Calculated properties

Crystal, Symmetry, Functional, Result
BaBe2N2, I4/mcm, r2SCAN, rms displacement along one axis at 0 K (Ba) 0.036 Å; rms displacement along one axis at 0 K (Be) 0.059 Å; rms displacement along one axis at 0 K (N) 0.060 Å
lutetium aluminum garnet (Lu3Al5O12), -, r2SCAN, rms displacement along one axis at 0 K (Lu) 0.029 Å; rms displacement along one axis at 0 K (Al) 0.041 Å; rms displacement along one axis at 0 K (O) 0.051 Å